DFT results

crystal & case & theory & IAO partial charge of Zn [e] & intrinsic atomic orbital charge on the ethylenediaminetetraacetate ligand [e] & hydroxide ligand IAO charge [e] & maximum hydrogen IAO charge [e] \\
\hline
Zn(C10H12N2O8)(OH)³⁻ (aq) & distorted octahedral, singlet, ligand bound by 2 amine N and 3 carboxyl O; ligand, in any protonation state: ethylenediaminetetraacetate & ωB97M-V/SMD//B3LYP-D4 with no outer waters & 1.52 & -3.66 & -0.86 & 0.359 \\